Calculated properties

H in an interstitial site at the commensurate CoAl(110)/3C-SiC(111) interface with Si termination on the SiC side, one solute per 0.90 nm² of interface, lattice-matched at 8:11 surface cells with a 12.4° twist, mismatch strain of 3.1% and -3.3% taken up by SiC by r2SCAN meta-GGA (remark: not checked against measurements; an idealized interface, with no sites tried inside the SiC; the host has moments that may be an artifact; may not be fully relaxed; the interface was relaxed in a higher electronic state) → most negative segregation energy from an interstitial site in bulk CoAl (negative if segregation is favoured) -1.05 eV